{"compound": "Zn₂AgZr", "space_group": "P4/mmm", "system": "neutral Zn antisite on the Zr site (Zn_Zr), 32-atom supercell, referenced to the pure elements", "method": "r²SCAN+D3(BJ)-ATM", "formation energy [eV]": 0.75}
{"compound": "PdPtSc₂", "space_group": "Fm-3m", "system": "neutral Pd antisite on the Pt site (Pd_Pt), 32-atom supercell, referenced to the pure elements", "method": "optB88-vdW", "remark": "doubtful: it includes the strain energy of another functional's geometry", "formation energy [eV]": 0.78}
{"compound": "In₃ZnBa", "space_group": "I4mm", "method": "r²SCAN+rVV10", "formation energy [eV atom⁻¹]": -0.48}
{"compound": "AlIrLa", "space_group": "P-62m", "method": "PET-OMat-S (machine-learned potential)", "Hill shear modulus [GPa]": 33.45, "E_VRH [GPa]": 90.48, "elastic tensor component C11 [GPa]": 129.6, "elastic tensor component C12 [GPa]": 70.71, "elastic tensor component C13 [GPa]": 96.35, "elastic tensor component C33 [GPa]": 156.4}